compound & space group & system & functional & remark & result \\
\hline
Si–N bond scission by aqueous HF/H3PO4 in the SiN_x model cluster Si(NH2)(OH)2-N(SiH3)2 & - & associative reaction path, 1 M etchant as a preformed complex, 3 added explicit waters & ωB97M-V/SMD//B3LYP-D4 & this method missed its lab check & Gibbs energy of the reactant complex relative to the separated reactants (25 °C) -11.3 kJ/mol; Gibbs energy of the first transition state relative to the separated reactants (Si-F forms and H transfer, 25 °C) 0.3 kJ/mol; Gibbs energy of the first intermediate relative to the separated reactants (adduct, 25 °C) -33.7 kJ/mol; Gibbs energy of the second transition state relative to the separated reactants (H transfer, 25 °C) -16.4 kJ/mol; Gibbs energy of the second intermediate relative to the separated reactants (adduct, 25 °C) -22.2 kJ/mol; Gibbs energy of the third transition state relative to the separated reactants (Si-N breaks, 25 °C) -5.9 kJ/mol \\
the reactant complex of the gas-phase protolysis NiCl2 + CH3C(O)OH → Ni(CH3C(O)O)Cl + HCl & - & triplet & ωB97X-D3(BJ) & - & Ni-Cl distance (bond that the reaction breaks) 2.18 Å; Ni-Cl Mayer bond order (bond that the reaction breaks) 0.83; H-O distance (bond that the reaction breaks) 1.00 Å; H-O Mayer bond order (bond that the reaction breaks) 0.86; Ni-O distance (bond that the reaction forms) 1.99 Å; Ni-O Mayer bond order (bond that the reaction forms) 0.40 \\
shorted MIM capacitor with a wurtzite AlN(0001) dielectric and Pt(111) electrodes & - & 8 cation planes thick, fcc Pt strained to fit the film, abrupt single-domain model, with 1/3 N removed for each outermost cation at its top interface, polarized away from the top interface & HSE06 band edges on the r2SCAN+rVV10 line-up & this method missed its lab check; an electrode reconstructed & electron barrier (interface that the polarization points away from) 2.99 eV; electron barrier (interface that the polarization points toward) 3.51 eV; hole barrier (interface that the polarization points away from) 2.69 eV; hole barrier (interface that the polarization points toward) 2.17 eV \\
a Si vacancy near the interface of SiO2 on relaxed Si0.5Ge0.5(001) & - & 1.8 Å into the Si0.5Ge0.5 from interface 2, at a site bonded to 1 Ge + 1 O + 2 Si & HISS & one site in one model; one charge is only metastable; the defect moves or rebonds away from this site; includes a wider rearrangement of the stack; the same calculation in HSE06 missed its lab check & transition level above valence band of Si0.5Ge0.5 (+2/+1) -0.27 eV \\
tantalum nitride & P-6m2, hexagonal & interstitial Fe (Fe_i) diffusion & optB86b-vdW on r2SCAN geometries & - & magnetic moment of Fe (at the transition state) 0.44 μB \\
W(110) with one threefold-site O atom per two top-layer W atoms (2×1 periodicity) & - & O atom (in ClMoO2; bonded to Mo, and to W of the surface) of reacted MoO2Cl2 (split into ClMoO2 (on W) and Cl (on W)), 0.88 nm⁻² coverage & RPBE ΔSCF on r2SCAN+rVV10 geometries & its lab check passed, but had no case like this; other products may be lower & core-level O 1s binding energy (from the Fermi level, calibrated to one measured line) 530.42 eV \\
amorphous In-Ga-Zn oxide (In:Ga:Zn = 2:1:1) & - & H atom (neighbours Ga at 1.64 Å (which has 4 O), In at 2.34 Å (2 O); nearest O at 2.60 and 2.64 Å) at an O vacancy with one H 3.7 Å away (charge -1; as H on metal; the missing O was bonded to 1 In, 1 Ga and 1 Zn; the metals nearest to the vacant site are In at 2.2 Å, In at 2.6 Å, Ga at 3.3 Å, Zn at 3.6 Å and Ga at 3.8 Å) & LAK on r2SCAN geometries & such values missed their lab check, which had only other elements; a learned potential made the glass; it may ionize in a larger cell; metals trap two of the electrons, and in HSE06 such forms are almost never as stable as charge +1; includes a lasting rearrangement of the glass & quadrupole coupling C_Q of ²H 0.062 MHz; field-gradient asymmetry η 0.13 \\
gaseous YH2(OH) & - & name: dihydrido(hydroxo)yttrium & binary-encounter-Bethe (BEB) theory on G0W0 levels//ωB97X-D3(BJ) & not checked against measurements & total electron-impact ionization cross section at 70 eV 8.24 Å²; total electron-impact ionization cross section at 100 eV 7.86 Å²; total electron-impact ionization cross section at 200 eV 6.14 Å²; total electron-impact ionization cross section at 500 eV 3.59 Å²; total electron-impact ionization cross section at 1000 eV 2.18 Å² \\
amorphous In-Ga-Zn oxide (In:Ga:Zn = 4:1:1) & - & Ga atom (bonded to 4 O at 1.82 to 1.89 Å) (the lower in coupling of 2 such), defect-free, quenched sample 7 & r²SCAN & such values missed their lab check; a learned potential made the glass & quadrupole coupling C_Q of ⁷¹Ga 11.8 MHz; field-gradient asymmetry η 0.65 \\
hexagonal La2O3 & P-3m1 & Co on La's site, charge -2, spin 1, about C1 symmetry, nucleus: La with 7 O at 2.37 to 2.71 Å and 1 Co at 3.10 Å, 3.1 Å from the atom with the most spin & r2SCAN on HSE06 geometries & hardly checked against measurements for such a metal; the isotropic part lacks core polarization & isotropic ¹³⁹La hyperfine coupling a -3.24 MHz; axial ¹³⁹La hyperfine coupling b (A∥ = a + 2b) -0.45 MHz \\
In-Ga-Zn oxide (amorphous, 1:2:1 metal atomic ratio) & - & O atom (bonded to 1 In and 2 Ga; 2.71 Å from the defect) at an O vacancy holding one H (charge -1; as H on metal; the missing O was bonded to 1 In and 2 Ga; nearest metals Ga at 1.7 Å, Ga at 2.1 Å, Ga at 2.5 Å, In at 3.2 Å and In at 3.4 Å) & r²SCAN & not checked against measurements; a learned potential made the glass; metals trap two of the electrons, and in HSE06 such forms are almost never as stable as charge +1; includes a lasting rearrangement of the glass; without the cell's charged background, about 0.2 eV higher per unit of positive charge; with the core hole its sign may differ & initial-state O 1s binding-energy shift (relative to its element's mean in the defect-free film) -0.38 eV; initial-state O 1s binding-energy shift (relative to the same atom without the defect) -0.08 eV \\
O adsorbed on the Ir(211) surface with 1.6 preadsorbed EtCp ligands per nm² & - & in-plane cell area 1.82 nm² & optB88-vdW//rev-vdW-DF2 & the same calculation in rev-vdW-DF2 missed its lab check on clean surfaces; the clean surface's cell may differ in width & change in adsorption energy from the clean surface (positive if weaker) -0.06 eV \\
SiH3SiH2* on Mo3Si(110) (Si-terminated) with 4.4 Cl per nm² pre-adsorbed & - & in-plane cell area 1.35 nm² & rev-vdW-DF2 & the layer rearranges into a higher form than its reference, and a lower one may exist; an adsorbate has partly split; an adsorbed state may be short-lived & net Bader charge on the adsorbate -0.32 e; work function change on adsorption 0.06 eV; highest harmonic wavenumber of the adsorbate 2160 cm-1 \\
amorphous indium-zinc oxide (2:1 In:Zn) & - & In atom (bonded to 5 O; 3.83 Å from the defect) at an O vacancy holding one H (charge +1; as H on metal; the missing O was bonded to 3 In; nearest metals In at 1.7 Å, In at 2.0 Å, In at 3.3 Å, Zn at 3.5 Å and In at 3.6 Å) & r²SCAN & such values missed their lab check, which had only other elements; a learned potential made the glass; includes a lasting rearrangement of the glass & quadrupole coupling C_Q of ¹¹⁵In -69 MHz; field-gradient asymmetry η 0.34 \\
In-Ga-Zn oxide (amorphous, 3:1:1 metal atomic ratio) & - & O atom (bonded to 1 In and 2 Ga; to 2 In and 2 Ga without the defect; 2.99 Å from the defect) at an O vacancy holding two H (charge 0; as two H on metals; the missing O was bonded to 2 In and 1 Ga; nearest metals In at 1.8 Å, Ga at 2.0 Å, In at 2.9 Å, Zn at 3.1 Å and In at 3.3 Å) & HSE06 on r2SCAN geometries & such values missed their lab check; a learned potential made the glass; includes a lasting rearrangement of the glass & quadrupole coupling C_Q of ¹⁷O 5.42 MHz \\
bare monoclinic HfO2(-111) & - & O atom (bonded to C, and to Hf of the surface; O-C 1.17 Å, O-surface Hf 2.45 Å; one of 2 alike) of intact adsorbed dicobalt hexacarbonyl tert-butylacetylene, coverage 0.76 per nm² & r2SCAN ΔSCF on r2SCAN+rVV10 geometries & its lab check passed, but had no case like this; at best metastable, as a reacted form is lower & initial-state part of the O 1s shift (relative to the substrate's own line) 2.47 eV \\
formation of [Hf(C2O4)2(OH)2(H2O)]²⁻ from [Hf(C2O4)(OH)4]²⁻ and C2H2O4 in aqueous solution with release of H2O & - & ligand, in any protonation state: oxalate & PBE0-D3(BJ)/SMD//B3LYP-D4 with no outer waters & not checked against measurements, and ωB97M-V/SMD's mean absolute error on binding constants is 9.3 log units & log10 of the equilibrium constant at 25 °C 18.0 \\
Os2Al3 & I4/mmm & free-standing 1.06 nm diameter [100] nanowire, 20 atoms per repeat, as Al12Os8 & PBEsol on rescaled r2SCAN geometries & functionals differ widely on its moments & density of states at the Fermi level 0.656 states/(eV atom) \\
hydrogen-terminated Si0.5Ge0.5 (100)-(2×1) with singly capped dimer atoms, modified by adding 3.3 × 10¹⁴ cm⁻² of HF & - & recoil ejection of SiHF from the surface, SiHF recoiling as a unit along the outward normal, bound to the surface by 2 Si–Ge bonds, its Si initially 3.13 Å below the uppermost atom, 1.22 nm² supercell at 0 K & HSE06 on r2SCAN geometries & not checked against measurements & frozen-atom removal energy (to take neutral SiHF far away with every atom frozen) 4.08 eV \\
gas-phase protolysis WH2Cp2 + CH3CH(CH3)OH → WH(CH3CH(CH3)O)Cp2 + H2 & - & - & ωB97X-D3(BJ) & - & W-H distance (reacting bond in the first reactant) 1.70 Å; W-H Mayer bond order (reacting bond in the first reactant) 0.90; Hirshfeld charge on the W in the first reactant 0.17 e; H-O distance (reacting bond in the second reactant) 0.96 Å; H-O Mayer bond order (reacting bond in the second reactant) 0.98 \\
bimolecular gas-phase abstraction step F + SiH3N(CH3)2 → SiH2N(CH3)2 + HF & - & - & ωB97M-V on a saddle from the learned potential OrbMol-v2 & not checked against measurements; DFT didn't confirm this saddle & transition-state electronic energy relative to the separated reactants (doublet path) -2.5 kJ/mol \\
OH on Se's site in free-standing monolayer GeSe (puckered) & - & - & rev-vdW-DF2 & one charge is never the lowest in HSE06 (negative U); such values missed their lab check & transition level above valence band (+1/0) 0.60 eV; transition level below conduction band (+1/0) 0.59 eV; transition level relative to the vacuum level (+1/0) -4.11 eV; transition level above valence band (0/-1) 0.38 eV; transition level below conduction band (0/-1) 0.81 eV; transition level relative to the vacuum level (0/-1) -4.33 eV \\
CuCl (110) surface & - & ligand transfer Cl* + Al(CH3)3 → CH3* + AlCl(CH3)2, which hands CH3 to a top Cu atom (originally bonded to 3 Cl), surface area of 1.60 nm² per cell & HSE06-D3(BJ)//r2SCAN+rVV10 & not checked against measurements; the product has a lower form; the whole slab distorted, so it may not be the real surface & reaction energy (from the separated reactants to the separated products) 1.07 eV \\
O vacancy in low-density a-InGaZnO4 (density 5.53 g/cm³) & - & sample #1, 168 atoms & HISS + transition-state theory with r2SCAN prefactors & a learned potential made the glass; not checked against measurements & log10 of the defect's diffusivity in cm²/s (charge +2, at 100 °C) -23.5; log10 of the defect's diffusivity in cm²/s (charge +2, at 200 °C) -18.7 \\